First-principles data

Crystal, Space group, Theory, Remark, Result
BaMg₂Pt, "Cmcm, orthorhombic", DFT (r2SCAN), "metallic, and in good metals electrons carry most of the heat", Pugh ratio (K/G) 1.81; longitudinal speed of sound 3.35 km/s; transverse elastic wave velocity v_t 1.89 km/s; average speed of sound 2.10 km/s; Debye temperature 209 K; lower limit of lattice thermal conductivity 0.44 W/mK
Ni₃Pd, "P6₃/mmc, hexagonal", DFT (r2SCAN), -, E_f 0.07 eV per atom
BrLuO₃Ti, "C2/m, monoclinic", DFT (r2SCAN), -, cell volume per atom 15.2 A^3/atom
Cu5AgZn6, Cmmm, DFT (r2SCAN), -, C44 83.3 GPa; C55 87.5 GPa; C66 44.3 GPa
SrNiCmO₄, "I4mm, tetragonal", r2SCAN+U, -, distance between the nearest nickel and oxygen atoms 1.90 Å; Cm–O nearest-neighbor distance 2.32 Å; distance between the nearest strontium and oxygen atoms 2.41 Å
Ca₂GaGe₄Ir₃, "P4̄m2, tetragonal", DFT (r2SCAN), -, ρλ along the worst axis 33.3 ×10⁻¹⁶ Ω m²
Al₃CuPt₄Y₂, "P4̄m2, tetragonal", DFT (r2SCAN), -, spectral width of the indefinite-permittivity range 0.00 eV; mean imaginary part of the interband dielectric function from 800 to 2500 nm 43
MnFeSe2, P-4m2, DFT (r2SCAN), -, average on-site plus induced spin moment μ_s per Mn 4.23 μB; average on-site plus induced spin moment μ_s per Fe 3.53 μB
Co₃CrIr₁₂, "P4/mmm, tetragonal", DFT (r2SCAN), -, Cr magnetic moment -2.28 μB
Hf₃Rh₂Zn₃, "P6̄2m, hexagonal", DFT (r2SCAN), -, average Hf Bader charge 1.58 e; average Rh Bader charge -1.73 e; average Zn Bader charge -0.42 e
RuZr₂, "I4/mmm, tetragonal", DFT (r2SCAN), -, density of states at the Fermi level 0.91 per eV per atom
AgLa₂Pt, "P2₁/m, monoclinic", DFT (r2SCAN), -, occupation n_5d per La atom 2.2; La 5d-band center vs. E_F (occupied states) -2.18 eV; occupation n_4f per La atom 0.2; La 4f-band center vs. E_F (occupied states) -2.24 eV; occupation n_5d per Pt atom 8.9; Pt 5d-band center vs. E_F (occupied states) -3.54 eV